* amorphous multicomponent oxide with In, Ga and Zn cations in a mole ratio of 3:2:1, O atom (neighbours Ga at 1.91 Å (which has 3 O), Ga at 2.06 Å (6 O), In at 2.16 Å (4 O), In at 2.29 Å (6 O); 3.27 Å from the defect) at an O vacancy holding one H (charge -1; as H on metal; the missing O was bonded to 1 In, 2 Ga and 1 Zn; nearest metals Ga at 1.8 Å, In at 1.9 Å, Ga at 2.3 Å, Zn at 2.3 Å and Ga at 3.5 Å): HSE06 ΔSCF on r2SCAN geometries (remark: not checked against measurements; a learned potential made the glass; metals trap two of the electrons, and in HSE06 such forms are almost never as stable as charge +1; without the cell's charged background, about 0.2 eV higher per unit of positive charge) core-level O 1s binding-energy shift (relative to its element's mean in the defect-free film) 0.12 eV
* amorphous In-Ga-Zn oxide (In:Ga:Zn = 1:3:6), Ga atom (bonded to 4 O at 1.82 to 1.88 Å), defect-free, quenched sample 7: r²SCAN (remark: such values missed their lab check; a learned potential made the glass) quadrupole coupling C_Q of ⁷¹Ga -14.1 MHz, field-gradient asymmetry η 0.33
* O vacancy with 2 N in place of 2 O beside it near the interface of amorphous HfO2 on amorphous In2O3, 0.0 Å into the amorphous HfO2 from interface 1: TASK (remark: one site in one model; involves a charge at which two N have bonded as N2 or its anion; the defect moves or rebonds away from this site; includes a wider rearrangement of the stack; an unsure charge correction; its depth differs with its charge; the same calculation in HSE06 missed its lab check) transition level above valence band of amorphous In2O3 (+6/+5) 1.03 eV, transition level above valence band of amorphous In2O3 (+5/+3) 1.25 eV
* elementary step Al(CH3)3* → Al(CH3)2* + CH3* on Mo(110) at an I precoverage of 5.3 nm⁻², 1.12 nm² cell: harmonic transition-state theory on RPBE//rev-vdW-DF2 (remark: getting through the layer probably has a higher barrier; DFT didn't follow the whole path; may be too fast, as any rise to the separated fragments isn't counted; the reactant is unbound in this method, so this means little) log10 of the forward rate constant in s⁻¹ (200 °C) -3.9, log10 of the forward rate constant in s⁻¹ (300 °C) -1.6, log10 of the forward rate constant in s⁻¹ (400 °C) 0.0
* low-density a-InGaZnO4 (ρ = 5.24 g/cm³), O atom (of a hydroxyl; neighbours Ga at 1.93 Å (which has 4 O), In at 2.36 Å (6 O), Zn at 2.44 Å (5 O); H at 0.967 Å; 0.97 Å from the defect) at interstitial H (charge +1; as a hydroxyl; nearest metals Ga at 2.5 Å, Zn at 2.7 Å, In at 2.9 Å, Ga at 3.0 Å and In at 3.0 Å), 1 eV broadening, energy scale calibrated to ZnO's measured peak: LAK with a full core hole on r2SCAN geometries (remark: not checked against measurements; a learned potential made the glass) peak cross-section of the O K-edge absorption (1st of 3 peaks) 1.12 Mb, peak cross-section of the O K-edge absorption (2nd of 3 peaks) 1.01 Mb, peak cross-section of the O K-edge absorption (3rd of 3 peaks) 0.35 Mb
* bare monoclinic ZrO2(-111), C atom (in C2H5; bonded to 3 H and C) of the adsorbed product of the step ZnEt* → Zn* + Et* (earlier: ZnEt2 dissociates at its bond to Et), coverage 0.75 per nm²: HSE06 ΔSCF on r2SCAN+rVV10 geometries (remark: not checked against measurements; the product may have lower forms) core-level C 1s binding-energy shift (relative to C bonded to 3 H and C in gaseous ZnEt2) -0.99 eV
* a-Ga-Zn-O (cation ratio Ga:Zn = 1:1), Ga atom (bonded to 4 O; 3.83 Å from the defect) at an O vacancy holding one H (charge -1; as H on metal; the missing O was bonded to 1 Ga and 3 Zn; nearest metals Zn at 1.7 Å, Ga at 1.7 Å, Zn at 1.8 Å, Zn at 2.1 Å and Zn at 3.7 Å): HSE06 on r2SCAN geometries (remark: such values missed their lab check; a learned potential made the glass; it may ionize in a larger cell; metals trap two of the electrons) quadrupole coupling C_Q of ⁷¹Ga -18.8 MHz
* aqueous-phase scission of the silicon–germanium bond in SiH(GeH3)(OH)-GeH3 (a molecular model for SiGe) by the NH2O⁻ ion, 3 further explicit waters, etchant at 1 mol/L, associative path: r2SCAN-D4/SMD//B3LYP-D4 (remark: this method missed its lab check) Gibbs energy of the reactant complex relative to the separated reactants (25 °C) -26.3 kJ/mol, Gibbs energy of the first transition state relative to the separated reactants (Si-O forms and H transfer, 25 °C) 10.5 kJ/mol, Gibbs energy of the first intermediate relative to the separated reactants (adduct, 25 °C) -12.8 kJ/mol, Gibbs energy of the second transition state relative to the separated reactants (Si-Ge breaks, 25 °C) -1.9 kJ/mol, Gibbs energy of the second intermediate relative to the separated reactants (with the bond broken and a new group on the center, 25 °C) -22.3 kJ/mol, Gibbs energy of the third transition state relative to the separated reactants (H transfer, 25 °C) -20.9 kJ/mol
* bare monoclinic WO3(001), reaction NH3 → NH2* + H* (dissociative adsorption), 1.08 nm² cell: transition-state theory on RPBE//r2SCAN+rVV10 (remark: r2SCAN+rVV10 missed its lab check on barriers; the saddle may be that of another motion) log10 of the rate of crossing the barrier in s⁻¹ (from the gas at 1 Torr, per free site, 400 °C) -9.8, log10 of the rate constant of crossing the barrier in s⁻¹ (from the adsorbed state, 100 °C) -16.0, log10 of the rate constant of crossing the barrier in s⁻¹ (from the adsorbed state, 200 °C) -9.9, log10 of the rate constant of crossing the barrier in s⁻¹ (from the adsorbed state, 300 °C) -5.8, log10 of the rate constant of crossing the barrier in s⁻¹ (from the adsorbed state, 400 °C) -3.0
* α-cristobalite SiO2(101) slab with single (Q3) silanols at a coverage of 4.9 nm⁻², Si atom (in C6H18SbSi2Sn; bonded to 3 C and Sb; one of 2 alike) of the adsorbed product of the step O-SnCl* + Sb(SiMe3)3 → O-Sn(Sb(SiMe3)2)* + SiMe3Cl (earlier: SnCl2 binds at O-H and loses Cl as HCl), coverage 0.61 per nm²: HSE06 ΔSCF on r2SCAN+rVV10 geometries (remark: not checked against measurements; the product may have lower forms; less sure, as electrons probably drifted into a level that the hole pulls down) core-level Si 2p3/2 binding-energy shift (relative to Si bonded to 3 C and Sb in gaseous Sb(SiMe3)3) -0.18 eV
* β-ZrF4 (100) surface, reaction Zr(acnac)* + F* + Hacnac(g) → Zr(acnac)2* + HF(g) (acnac = 4-iminopent-2-en-2-olate) at a top Zr atom (originally bonded to 6 F), 1.54 nm² cell: r2SCAN+rVV10 (remark: not checked against measurements; a state may be metastable; crowded by its periodic images) reaction energy of the ligand's uptake 0.30 eV
* β-Si3N4(0001) with 6.0 OH and 6.0 NH per nm², C atom (bonded to H, 2 C and Mg; one of 10 alike) of intact adsorbed MgCp2, coverage 0.67 per nm²: r2SCAN on r2SCAN+rVV10 geometries (remark: the surface is metastable, as it has a lower form) Bader charge of C (ground state) -0.15 e, Bader charge of C (with the core hole, counting its charge) -1.29 e, adsorbate's gain of Bader electrons with the core hole (which overstates the charge transfer) 0.07, range of the initial-state C 1s shifts over the like atoms (highest less lowest) 0.67 eV
* W [Im-3m, no. 229], Mg randomly substituted for W, 3.0 per 100 lattice sites: GGA-PBEsol shortest distance from Mg to the nearest Mg 2.70 Å, shortest distance from Mg to the nearest W 2.74 Å, shortest distance from W to the nearest W 2.64 Å
* amorphous In-Ga oxide (In:Ga = 3:1), O atom (bonded to 4 In; to 3 In and 1 Ga without the defect; 2.48 Å from the defect) at an O vacancy holding one H (charge +1; as H on metal; the missing O was bonded to 4 In; nearest metals In at 2.2 Å, In at 2.3 Å, In at 2.3 Å, In at 2.4 Å and In at 3.6 Å): LAK on r2SCAN geometries (remark: such values missed their lab check; a learned potential made the glass) quadrupole coupling C_Q of ¹⁷O 2.62 MHz
* Mo substituting for W at the (211) twin boundary in C11b WSi2, one solute atom per 0.85 nm²: r²SCAN (remark: not checked against measurements) segregation energy from a substitutional site in bulk WSi2 (negative if bound) (most stable site) -0.02 eV
* a Si dangling bond (backed by three C) near the interface of SiO2 on 4H-SiC(11-20), 0.8 Å into the 4H-SiC from interface 1, total charge 0, reaction: Si-H + H2O → Si-OH + H2: HISS (remark: one path at one site in one model; more than one step, with one saddle converged; not checked against measurements) energy of the transition state relative to the neutral passivated site alone and H2O in the gas 1.64 eV
* NbN(100), initially unterminated, after 7.7 N/nm² were exchanged for 3 F each, 0.78 nm² cell: r2SCAN+rVV10 (remark: a rebuilt layer, which a real surface needn't reach; r2SCAN+rVV10's magnetism here may be an artefact; the slab may be too thin) mean Bader charge before the modification (surface Nb bonded to 1 F of the added atoms) 1.84 e, mean Bader charge after the modification (surface Nb bonded to 1 F of the added atoms) 1.93 e, mean length of the intact back bonds to N before the modification (surface Nb bonded to 1 F of the added atoms) 2.207 Å, mean length of the intact back bonds to N after the modification (surface Nb bonded to 1 F of the added atoms) 2.197 Å
* amorphous multicomponent oxide with In, Ga and Zn cations in a mole ratio of 4:2:3, O vacancy holding one H (charge 0; as H on metal; the missing O was bonded to 2 In and 1 Zn; nearest metals Zn at 1.8 Å, In at 1.8 Å, In at 3.3 Å, Ga at 3.5 Å and In at 3.5 Å): HSE06 on r2SCAN geometries (remark: not checked against measurements; a learned potential made the glass; it may ionize in a larger cell; this form is never the stable one in HSE06) standard deviation of the whole ESR pattern from In, Ga and H hyperfine splittings 497.5 mT, standard deviation of the whole ESR pattern from In, Ga and H hyperfine splittings (without the nucleus that adds most) 19.0 mT, participation ratio of the spin (as a share of a cell of about 170 atoms) 0.033
* elementary step cyclo[C(CH3)(SiI2)CHCHCHCH]* → MeCp* + SiI2* on ScSi(010) with mixed Sc/Si termination (cell axes ordered c < a < b): r2SCAN+rVV10//rev-vdW-DF2 (remark: the same calculation in rev-vdW-DF2 missed its lab check; a pose with a barely broken bond is lower; the path may rise further; only an estimate, as no saddle converged; a reactant or product has no intact minimum; further bonds break past the saddle) activation barrier from the adsorbed reactant 0.36 eV
* AlAs, indium–vacancy pair moving on the aluminum sublattice, path: the lowest for long-range travel, charge -3: r²SCAN (remark: a rival form or path lies close; not checked against measurements) migration barrier at a hydrostatic volume change of -1.5% 1.897 eV, migration barrier at a hydrostatic volume change of +1.5% 1.954 eV, migration barrier at -2% biaxial strain in the (001) plane in the most favourable orientation 1.677 eV, migration barrier at +2% biaxial strain in the (001) plane in the most favourable orientation 1.827 eV, migration barrier at -1% strain under uniaxial stress along [110] in the most favourable orientation 1.847 eV, migration barrier at +1% strain under uniaxial stress along [110] in the most favourable orientation 1.911 eV
* reactant complex of the gas-phase oxidative addition Rh(acac) + H2S → RhH(acac)(SH), triplet; acac: acetylacetonate: ωB97M-V//ωB97X-D3(BJ) (remark: not checked against measurements; a ground state's spin is unsure) enthalpy at 298 K relative to the separated reactants -95.6 kJ/mol
* gaseous CrBr3, name: chromium tribromide: binary-encounter-Bethe (BEB) theory on G0W0 levels//ωB97X-D3(BJ) (remark: not checked against measurements) total electron-impact ionization cross section at 12 eV 0.577 Å², total electron-impact ionization cross section at 15 eV 3.28 Å², total electron-impact ionization cross section at 20 eV 7.18 Å², total electron-impact ionization cross section at 30 eV 11.9 Å², total electron-impact ionization cross section at 50 eV 15.2 Å², total electron-impact ionization cross section at 70 eV 15.7 Å²
* shorted MIM capacitor with a wurtzite Al0.67Sc0.33N(0001) dielectric and Mo(110) electrodes, 8 cation planes thick, ordered alloy with zigzag chains of the rarer cation, at +2% biaxial strain, bcc Mo strained to fit the film, abrupt single-domain model: PBEsol on r2SCAN+rVV10 geometries (remark: not checked against measurements; the electrode is strained by up to 5.7%) out-of-plane electric field in the film (negative if it opposes the polarization) 1.3 MV/cm
* metal-ferroelectric-metal stack of (111)-oriented Pca2_1 Hf0.5Zr0.5O2 and Ir(111) electrodes at zero bias, 6 cation planes thick, ordered alloy, fcc Ir strained to fit the film, abrupt single-domain model, polarization counted from cubic fluorite, with 1/2 O added and 1/2 H added for each outermost cation at its top interface, polarized away from the top interface, planes counted from the interface that the polarization points away from: r2SCAN+rVV10 (remark: not checked against measurements) out-of-plane polar cation-anion offset in cation plane 1 0.17 Å, out-of-plane polar cation-anion offset in cation plane 2 0.15 Å, out-of-plane polar cation-anion offset in cation plane 3 0.16 Å, out-of-plane polar cation-anion offset in cation plane 4 0.16 Å, out-of-plane polar cation-anion offset in cation plane 5 0.15 Å, out-of-plane polar cation-anion offset in cation plane 6 0.22 Å
* gas-phase formation of WH2(CH3)4 and SiH3CH3 from WH(CH3)5 and SiH4 via ligand exchange: transition-state theory with Eckart tunneling on PBE0-D3(BJ)//ωB97X-D3(BJ) (remark: not checked against measurements) log10 of the rate constant in cm³ molecule⁻¹ s⁻¹ (100 °C, high-pressure limit) -18.7, log10 of the rate constant in cm³ molecule⁻¹ s⁻¹ (200 °C, high-pressure limit) -17.8, log10 of the rate constant in cm³ molecule⁻¹ s⁻¹ (300 °C, high-pressure limit) -17.3, log10 of the rate constant in cm³ molecule⁻¹ s⁻¹ (400 °C, high-pressure limit) -16.8
* H at the Cu(111)/TaN(0001) coincidence interface with N-terminated WC-type TaN, one solute atom per 0.66 nm², matched at 4:3 surface cells, rotated by 30°, TaN strained by -0.6% and -0.6%: r²SCAN (remark: this method missed its lab check; an idealized interface, with no sites tried inside the TaN; the fracture surfaces are metastable) Rice-Wang change in the work of separation per solute atom (negative if embrittling) (solute on the Cu fracture surface) -0.21 eV, change in the work of separation per area (solute on the Cu fracture surface) -0.05 J/m²
* fluorinated monoclinic ZrO2(-111), with 18.0 F per nm², reaction Zr* + 4 F* + Ga(NMe2)3(g) → Zr vacancy + ZrF3(NMe2)(g) + GaF(NMe2)2(g) at a top Zr atom (originally bonded to 6 F; already out on the surface, 6.4 Å from its lattice site), in a rebuilt form of the surface, 1.33 nm² cell: HSE06-D3(BJ)//r2SCAN+rVV10 (remark: r2SCAN+rVV10 missed its lab check on which materials etch; the surface has many rebuilt forms, and lower ones may exist; the surface is metastable, as it has a lower form) overall reaction energy per atom removed 2.84 eV
* single W adatom on the Ag(100) surface: GGA-PBEsol (remark: the same calculation in r2SCAN+rVV10 missed its lab check on metal adatoms) adsorption energy from the free atom (negative if bound) -3.160 eV
* a-Ga-Zn-O (cation ratio Ga:Zn = 1:2), Zn atom (bonded to 4 O; 3.57 Å from the defect) at an O vacancy holding one H (charge +1; as H on metal; the missing O was bonded to 3 Ga; nearest metals Ga at 1.8 Å, Ga at 1.9 Å, Ga at 2.5 Å, Zn at 3.4 Å and Zn at 3.6 Å): r²SCAN (remark: such values missed their lab check; a learned potential made the glass; includes a lasting rearrangement of the glass) quadrupole coupling C_Q of ⁶⁷Zn 26.1 MHz, field-gradient asymmetry η 0.44
* hexagonal La2O3, complex of fluorine on the oxygen site and a vacant oxygen site, charge -1, spin 1, on the O site with 6 La at a mean 2.73 Å and the O site with 4 La at a mean 2.39 Å, about Cs symmetry: PBEsol on HSE06 geometries net spin on all the F atoms 0.02 electrons, net spin on all the La atoms 1.33 electrons, net spin on all the O atoms 0.65 electrons
* Ir [Fm-3m, no. 225], oxygen-sulfur complex with each atom occupying its own iridium vacancy in an off-centre position, 108-site supercell, 2.82 Å apart, on lattice sites 2.72 Å apart, sharing no host neighbours, O beside 3 Ir, S beside 4 Ir: r²SCAN change in the relaxation volume on pairing -0.7 Å³, largest displacement of a host atom 0.13 Å, Bader charge of O -0.81 e, shortest O-Ir distance 1.99 Å, displacement of O off the lattice site 1.18 Å, Bader charge of S -0.21 e
* 4H-SiC [P63mc], interstitial Pt, 4H polytype, charge +1, spin 1/2, about C1 symmetry, nucleus: C with 4 Si at 1.80 to 1.90 Å, 2.84 Å from the atom with the most spin: HSE principal ¹³C hyperfine value (smallest in size) 16.8 MHz, principal ¹³C hyperfine value (middle in size) 17.1 MHz, principal ¹³C hyperfine value (largest in size) 32.1 MHz, core-polarization part of the isotropic ¹³C hyperfine coupling -4.94 MHz